First-principles data

Calculations on orthorhombic BaTiO2S in Pmm2, No. 25 with DFT (PBE) (remark: doubtful) yield a direction-averaged hole mass mh (harmonic mean) of 0.859 mₑ.
With DFT (PBEsol), we obtain for trigonal BeZnSeTe in P3m1, No. 156 (-3% (0001) biaxial strain) a direction-averaged hole mass mh (harmonic mean) of 0.281 mₑ, a strain energy of 17.28 meV per atom and a ⟨σ∥⟩ (tension positive) of -4.133 GPa.
Calculations on orthorhombic H2SO4 in P2_12_12_1, No. 19 with rev-vdW-DF2 (remark: doubtful) yield a direction-averaged hole mass mh (harmonic mean) of 5.133 mₑ.
Calculations on YInN2 in R-3m with SCAN yield a direction-averaged hole mass mh (harmonic mean) of 0.633 mₑ.
Calculations on tetragonal HfZr2GeO8 in P-4m2, No. 115 (at 10 GPa) with DFT (PBE) yield a direction-averaged hole mass mh (harmonic mean) of 1.321 mₑ.
With r2SCAN meta-GGA, we obtain for tetragonal Li2TaNbO6 in P4/m, No. 83 a direction-averaged hole mass mh (harmonic mean) of 1.724 mₑ.
Calculations on KBiTi2O6 in Amm2 with DFT (PBE) yield a direction-averaged hole mass mh (harmonic mean) of 1.554 mₑ.
Calculations on monoclinic In2GaAlO6 in Cm, No. 8 with DFT (PBE) yield a direction-averaged hole mass mh (harmonic mean) of 3.323 mₑ.
Calculations on orthorhombic GaAl2Sb3 in Imm2, No. 44 (under uniaxial strain of -2% in the [010] direction) with DFT (PBE) yield a direction-averaged hole mass mh (harmonic mean) of 0.110 mₑ, a strain energy of 2.987 meV per atom and a uniaxial stress (tension positive) of -1.574 GPa.
Calculations on orthorhombic Ti2SnGeO8 in Cmm2, No. 35 (in the Si2SnGeO8 lattice) with DFT (PBEsol) yield a direction-averaged hole mass mh (harmonic mean) of 1.441 mₑ.
With DFT-LDA, we obtain for trigonal Na3ClI2 in P-3m1, No. 164 a direction-averaged hole mass mh (harmonic mean) of 0.800 mₑ, a Hill-averaged shear modulus GH of 12.80 GPa, a VRH Young's modulus of 32.87 GPa, an elastic stiffness constant C11 of 41.70 GPa and an elastic stiffness constant C12 of 15.96 GPa.
With DFT (PBEsol), we obtain for monoclinic InGa4AlP6 in Cm, No. 8 (+0.5% (100) biaxial strain) a direction-averaged hole mass mh (harmonic mean) of 0.272 mₑ, a strain energy of 0.483 meV per atom and a ⟨σ∥⟩ (tension positive) of 0.836 GPa.
With DFT (PBEsol), we obtain for hexagonal La2O2S in P-3m1, No. 164 (+1.2% (10-10) biaxial strain) a direction-averaged hole mass mh (harmonic mean) of 1.409 mₑ, a strain energy of 2.780 meV per atom and a ⟨σ∥⟩ (tension positive) of 2.015 GPa.
With GLLB-SC, we obtain for tetragonal ZrO2 in P4_2/nmc, No. 137 (under uniaxial strain of +3% in the [110] direction) (remark: doubtful) a direction-averaged hole mass mh (harmonic mean) of 1.343 mₑ.
Calculations on monoclinic NaLiAs2Se4 in Cm, No. 8 (under uniaxial strain of -1% in the [010] direction) with DFT-LDA (remark: doubtful) yield a direction-averaged hole mass mh (harmonic mean) of 0.429 mₑ.
With DFT-LDA, we obtain for trigonal ScAl3N4 in P3m1, No. 156 (at 4 GPa) a direction-averaged hole mass mh (harmonic mean) of 1.294 mₑ.
Calculations on monoclinic HfZr2SiO8 in C2/m, No. 12 (-3% axial strain along [100] at fixed cross-section) with DFT (PBEsol) yield a direction-averaged hole mass mh (harmonic mean) of 2.877 mₑ, a strain energy of 8.989 meV per atom and a uniaxial stress (tension positive) of -8.164 GPa.
With DFT (PBE), we obtain for Ta3N5 in Cmcm (-3.6% biaxial strain in the (001) plane) a direction-averaged hole mass mh (harmonic mean) of 0.513 mₑ, a strain energy of 54.12 meV per atom and a ⟨σ∥⟩ (tension positive) of -18.75 GPa.
Calculations on a nanosheet of SnPt2S2Te3Se (uniaxial strain of +2.4% parallel to the shortest primitive vector, no Poisson relaxation) with vdW-DF-cx yield a direction-averaged hole mass mh (harmonic mean) of 0.872 mₑ.
Calculations on monoclinic GeWO5 in Pm, No. 6 with DFT (PBEsol) (remark: doubtful) yield a direction-averaged hole mass mh (harmonic mean) of 2.595 mₑ.
Calculations on rhombohedral GaS in R-3m, No. 166 (+2.4% (0001) biaxial strain) with DFT-LDA yield a direction-averaged hole mass mh (harmonic mean) of 0.293 mₑ, a strain energy of 10.07 meV per atom and a ⟨σ∥⟩ (tension positive) of 3.126 GPa.
With DFT (PBEsol), we obtain for rhombohedral MgB2ZrO6 in R-3, No. 148 a direction-averaged hole mass mh (harmonic mean) of 2.181 mₑ.
With DFT (PBEsol), we obtain for ScYAl2O6 in P-3m1 a direction-averaged hole mass mh (harmonic mean) of 1.166 mₑ.
Calculations on rhombohedral Cd5Mg2S7 in R3m, No. 160 with DFT (PBEsol) yield a direction-averaged hole mass mh (harmonic mean) of 0.451 mₑ.
With DFT-LDA, we obtain for trigonal ScInGa2O6 in P-3m1, No. 164 (applied [0001]–[1-100] shear of +4.5%) a direction-averaged hole mass mh (harmonic mean) of 1.785 mₑ.
Calculations on tetragonal SrPbTi2O6 in P4/mmm, No. 123 (-2% (001) biaxial strain) with r2SCAN meta-GGA yield a direction-averaged hole mass mh (harmonic mean) of 0.781 mₑ, a strain energy of 12.32 meV per atom and a ⟨σ∥⟩ (tension positive) of -8.210 GPa.
Calculations on rhombohedral InGa2AlO6 in R3, No. 146 (-2.4% (0001) biaxial strain) with DFT (PBEsol) (remark: doubtful) yield a direction-averaged hole mass mh (harmonic mean) of 2.511 mₑ.
With DFT (PBE), we obtain for tetragonal Hf3ZrO8 in P-4m2, No. 115 (+3% (110) biaxial strain) (remark: doubtful) a direction-averaged hole mass mh (harmonic mean) of 1.325 mₑ.
Calculations on AlB5N6 in Amm2 (at 3 GPa) with LAK (remark: doubtful) yield a direction-averaged hole mass mh (harmonic mean) of 1.138 mₑ.
Calculations on Al5P2As3 in Imm2 (on the lattice of Ga5P2As3) with r2SCAN meta-GGA yield a direction-averaged hole mass mh (harmonic mean) of 0.407 mₑ.
With DFT-LDA, we obtain for monoclinic Cu2PbO2 in C2/c, No. 15 (applied [100]–[010] shear of +6.75%) (remark: doubtful) a direction-averaged hole mass mh (harmonic mean) of 0.828 mₑ.
Calculations on HfZr3O8 in Amm2 with LAK (remark: doubtful) yield a direction-averaged hole mass mh (harmonic mean) of 1.576 mₑ.